According to DFT (r2SCAN), the Zr4VCN4(110) surface (I4mm, No. 107) (film 6.8 angstroms in thickness) has a density of states within about 0.2 eV of the Fermi level of 0.273 states/eV per atom, a spin polarisation near the Fermi level of 11.34 % and a largest spin moment on one atom of 1.482 μB. According to optB88-vdW, the SrMgCu2Ga2(11-20) surface (P-3m1, No. 164) (film 8.5 angstroms in thickness) has a density of states within about 0.2 eV of the Fermi level of 0.399 states/eV per atom. At the vdW-DF-cx+U level, a (001) film of ordered LaP0.8As0.2 (slab thickness ca. 11 Å, Miller indices {110} in the underlying cubic lattice, Sc substitution at the outermost La positions) shows a density of states within about 0.2 eV of the Fermi level of 0.612 states/eV per atom. At the DFT (r2SCAN) level, the (110) surface of Ru4GeSi3 (P4/mmm) (10.4 Å film) shows a density of states within about 0.2 eV of the Fermi level of 0.333 states/eV per atom. According to r2SCAN+rVV10, the (10-10) surface of La3NiSn (P63/mmc) (6.4 Å film) (remark: doubtful) has a density of states within about 0.2 eV of the Fermi level of 0.989 states/eV per atom. At the r2SCAN+SOC level, the In4GeS3(100) surface (Pmmn, No. 59) (film 13.9 angstroms in thickness) shows a density of states within about 0.2 eV of the Fermi level of 0.238 states/eV per atom. At the DFT (PBEsol) level, the SrCuMnSe3(010) surface (P21/m, No. 11) (film 5.9 angstroms in thickness) shows a density of states within about 0.2 eV of the Fermi level of 0.284 states/eV per atom, a spin polarisation near the Fermi level of 48.87 % and a largest spin moment on one atom of 3.687 μB. At the DFT (LDA) level, the Co4ZnGa3(11-20) surface (R-3m, No. 166) (film 10.0 angstroms in thickness) shows a density of states within about 0.2 eV of the Fermi level of 0.840 states/eV per atom. According to hybrid DFT (HSE06), the (010) surface of Mg2ScSn3 (Cmmm) (21.4 Å film) has a density of states within about 0.2 eV of the Fermi level of 0.399 states/eV per atom. According to hybrid DFT (HSE06), the (100) surface of WPt3 (Pmmn) (9.1 Å film) has a density of states within about 0.2 eV of the Fermi level of 0.523 states/eV per atom. At the MS1 level, the ScV2(100) surface (I4/mmm, No. 139) (film 7.9 angstroms in thickness) shows a density of states within about 0.2 eV of the Fermi level of 1.194 states/eV per atom. At the hybrid DFT (HSE06) level, a (110) film of WIr2Ga (thickness ~10 Å, Al replacing the outermost Ga atoms) shows a density of states within about 0.2 eV of the Fermi level of 0.454 states/eV per atom. According to hybrid DFT (HSE06), BaMnIrAs2 (I-4m2, No. 119) (remark: not the ground state) has a density of states within about 0.2 eV of the Fermi level of 0.431 states/eV per atom, a spin polarisation near the Fermi level of 16.61 % and a largest spin moment on one atom of 4.018 μB. According to TM, the (100) surface of LaAuZn2Ge (I4mm) (4.2 Å film) has a density of states within about 0.2 eV of the Fermi level of 0.795 states/eV per atom. According to r2SCAN+rVV10, the (100) surface of BaIrNiSi2 (I-4m2) (8.0 Å film) has a density of states within about 0.2 eV of the Fermi level of 0.503 states/eV per atom. At the DFT (PBEsol) level, the MgRhCuSn(110) surface (F-43m, No. 216) (film 11.1 angstroms in thickness) shows a density of states within about 0.2 eV of the Fermi level of 0.434 states/eV per atom.